Calculated properties

formula	symmetry	system	functional	remark	result
Zn4SeTe3	Amm2	neutral Te-on-Se antisite, 32-atom cell	PW91	-	computed maximum bandgap in the neighbourhood of the Fermi energy 1.080 eV; computed E_LUMO − E_HOMO 1.080 eV
MoTi	-	(010) slab, around 9 Å thick, {110} surface in the parent cubic setting, substitutional Ta on the outermost Ti sites	DFT-PBEsol	-	density of states N(E) averaged over approximately EF ± 0.2 eV 0.987 states/eV per atom
ZrSiO₄(110) surface	I4₁/amd, No. 141	4.7 Å thick	DFT-PBE	-	electron affinity 3.88 eV
Bi₂Sb₂STe₂Se₃	Pm, No. 6	-	PBE0@PBE	-	computed Eg 1.09 eV
MgGeO3	C2/m	(100) surface, 18.5 Å film	DFT-HSE06	-	electron affinity 4.60 eV
NbTaScYO₈	P2, No. 3	-	MS2	doubtful: it includes the strain energy of another functional's geometry	excess enthalpy over a mechanical mixture of P2 YScTa₂O₈ and P2 YScNb₂O₈ -0.366 meV/atom
Nb₂LiNaO₆	R3, No. 146	-	HSE06@PBE	-	computed maximum bandgap in the neighbourhood of the Fermi energy 5.130 eV; computed E_LUMO − E_HOMO 5.130 eV
NbTa₂N₃	P6̄, No. 174	-	rev-vdW-DF2	-	E_form -1.40 eV per atom
Ge2Sb2Se5	P-3m1	sheet, 1 layer	rev-vdW-DF2	-	computed min. direct gap 0.738 eV
PbKP	Imma, No. 74	-	DFT-r2SCAN	-	computed Eg 0.00 eV
In3GaAlAs5	R3m	(11-20) surface, 8.4 Å film	DFT-PBEsol	-	electron affinity 3.98 eV
Pt₃SnS₂Se₆	P3m1, No. 156	As replacing Se (AsSe) (site 6 of 6), 1-in-24 replacement	r²SCAN+D3(BJ)	-	substitution energy 0.45 eV